lone CH4 molecule on substrate-free graphene with a C6 ring vacancy whose 6 perimeter carbon sites are occupied by nitrogen / RPBE-D3(0) on r2SCAN+rVV10 geometries (remark: r2SCAN+rVV10 missed its lab check on the few such cases measured; one such state, which may not be the lowest) / energy relative to the free gas (dissociated and chemisorbed): -0.42 eV
one NH3 molecule on free-standing monolayer h-BN with a six-atom hole (one ring) whose 6 rim atoms each carry one H / r2SCAN+rVV10 (remark: r2SCAN+rVV10 missed its lab check on the few such cases measured; the gas bonds to the opening on its way, and may stay there; the molecule can also react with the sheet) / transition-state energy ETS for crossing the membrane, relative to the free gas: 1.20 eV / permeation barrier height E(TS) − E(physisorbed): 1.45 eV